According to r2SCAN on r2SCAN+rVV10 geometries, a surface Ir atom (bonded to 9 Ir, and to O of the adsorbate; level with the adsorbate-free surface's top heavy atom) beside reacted WOCl4 (split into Cl3OW (on Ir) and Cl (on Ir)) on bare Ir(111) (coverage 0.98 per nm²) (remark: other products may be lower) has a net Bader charge of the iridium atom in the ground state of 0.12 e and a Bader charge on Ir in the core-hole state, including the charge of the hole of -0.04 e.